Computed values

We ran DFT (PBEsol) on Bi2PtTeSe4 (space group P3m1, #156) (compare: mixture) and found that its GGA-PBEsol atomic volume is 26.02 Å3/atom and its energy of formation ΔE_f (GGA-PBEsol) is -0.355 eV per atom.
When CuCl (space group F-43m) is calculated with B3LYP, the net spin moment is 0.0 μB per atom.